r²SCAN gives WAu5Zn2 (Fmmm, orthorhombic) a D(E) averaged from about 0.4 eV below to about 0.4 eV above EF of 0.419 states/eV per atom. r²SCAN predicts that Cu substituting for Co in TaCo3 (P63/mmc) (1 in 18) (remark: doubtful: the average over energy may be far from the value at the Fermi level itself, and can even change the other way) has a D(E) averaged from about 0.4 eV below to about 0.4 eV above EF of 0.852 states/eV per atom. r²SCAN gives InSn3Te4 (P4/mmm) a D(E) averaged from about 0.4 eV below to about 0.4 eV above EF of 0.240 states/eV per atom. r²SCAN gives a neutral iridium vacancy defect (next to 8 Ir and 4 Pt) in FeIr6Pt (P4/mmm, tetragonal) (32-atom host supercell) a D(E) averaged from about 0.4 eV below to about 0.4 eV above EF of 1.002 states/eV per atom, a near-EF spin polarization of 9.88 %, a total spin magnetic moment of the cell of 12.83 Bohr magnetons and a largest on-site spin moment of 3.233 Bohr magnetons. r²SCAN predicts that neutral antisite lanthanum on the copper sublattice (4-fold site) in La2AgCu3Al4 (P-4m2, tetragonal) (30-atom host supercell) has a D(E) averaged from about 0.4 eV below to about 0.4 eV above EF of 0.493 states/eV per atom. PBEsol predicts that TiMoSiGe (Pmm2, orthorhombic) has a D(E) averaged from about 0.4 eV below to about 0.4 eV above EF of 0.598 states/eV per atom. HSE06 gives a neutral platinum vacancy defect (site 1 of 5) in Mg4Pt5Sn6 (Cm, monoclinic) (45-atom host supercell) a D(E) averaged from about 0.4 eV below to about 0.4 eV above EF of 0.325 states/eV per atom. PBEsol gives Ti3Sn (Pm-3m, cubic) a D(E) averaged from about 0.4 eV below to about 0.4 eV above EF of 1.471 states/eV per atom. PBEsol predicts that manganese pyroantimonate (Mn2Sb2O7) (Fd-3m, cubic) (remark: not the ground state) has a D(E) averaged from about 0.4 eV below to about 0.4 eV above EF of 0.161 states/eV per atom, a near-EF spin polarization of 90.10 % and a largest on-site spin moment of 4.365 Bohr magnetons. r²SCAN gives gallium-site silicon in Ti5Ga2C3 (R-3m, rhombohedral) (1 out of 8) a D(E) averaged from about 0.4 eV below to about 0.4 eV above EF of 0.303 states/eV per atom. PBEsol predicts that As substituting for Si (next to 6 Mo, 3 Si and 1 Ti) in Ti2Mo4Si5 (C2/c) (1 in 20) (remark: doubtful: it relaxed to a cell whose proportions differ from the given one's by over 8%) has a D(E) averaged from about 0.4 eV below to about 0.4 eV above EF of 0.645 states/eV per atom. PBEsol+SOC predicts that Fe3Co5Pd2 (P3m1, trigonal) has a D(E) averaged from about 0.4 eV below to about 0.4 eV above EF of 1.231 states/eV per atom, a largest on-site spin moment of 2.708 Bohr magnetons and a largest single-atom μ_orb (magnitude) of 0.101 Bohr magnetons. PBEsol predicts that silver bismuth telluride (AgBiTe2) (R-3m, rhombohedral) has a D(E) averaged from about 0.4 eV below to about 0.4 eV above EF of 0.238 states/eV per atom. vdW-DF3-opt2 gives SrRuZnP (P4/nmm, tetragonal) a D(E) averaged from about 0.4 eV below to about 0.4 eV above EF of 0.446 states/eV per atom. vdW-DF-cx gives LaIr2GeSi (I4mm, tetragonal) a D(E) averaged from about 0.4 eV below to about 0.4 eV above EF of 0.405 states/eV per atom. PBEsol gives a neutral Al vacancy (site 3 of 3) in Ti7CuAl6 (P2/m) (28-atom cell) a D(E) averaged from about 0.4 eV below to about 0.4 eV above EF of 0.977 states/eV per atom. r2SCAN+SOC predicts that ScCu5Ga7 (Cm, monoclinic) has a D(E) averaged from about 0.4 eV below to about 0.4 eV above EF of 0.246 states/eV per atom. AM05 predicts that gold-site indium in CrPd9Au2 (P4/mmm, tetragonal) (1 out of 4) (remark: not the ground state; doubtful) has a D(E) averaged from about 0.4 eV below to about 0.4 eV above EF of 1.188 states/eV per atom and a total spin magnetic moment of the cell of 6.162 Bohr magnetons. vdW-DF2 gives copper-site cadmium (next to 8 Al and 3 Ni) in Ni2Cu4Al9 (P-3m1, trigonal) (1 out of 12) a D(E) averaged from about 0.4 eV below to about 0.4 eV above EF of 0.291 states/eV per atom. r²SCAN predicts that palladium-site nickel in PdAl (P213, cubic) (1 out of 16) has a D(E) averaged from about 0.4 eV below to about 0.4 eV above EF of 0.268 states/eV per atom. rSCAN predicts that Ti6Rh7Al16 (Fm-3m, cubic) has a D(E) averaged from about 0.4 eV below to about 0.4 eV above EF of 0.533 states/eV per atom. PBEsol gives Hf2ZrRhAu2Al3 (Amm2, orthorhombic) a D(E) averaged from about 0.4 eV below to about 0.4 eV above EF of 0.549 states/eV per atom. LDA gives CoNi5Cu4 (P4/mmm) a D(E) averaged from about 0.4 eV below to about 0.4 eV above EF of 1.329 states/eV per atom, a near-EF spin polarization of -18.62 % and a largest on-site spin moment of 1.546 Bohr magnetons. PBEsol predicts that neutral antisite aluminum on the iron sublattice (next to 1 Al, 9 Fe and 4 Ga) in Fe6Ga2Al (C2/m, monoclinic) (27-atom host supercell) has a D(E) averaged from about 0.4 eV below to about 0.4 eV above EF of 0.696 states/eV per atom, a near-EF spin polarization of -27.06 %, a total spin magnetic moment of the cell of 36.06 Bohr magnetons and a largest on-site spin moment of 2.332 Bohr magnetons.